With PBE, we obtain for RbO3Cl [R3m] (remark: doubtful) a c-axis lattice parameter of 9.215 Å. In experiments on it, a = 6.09, c = 8.13 Å (G0_7 type).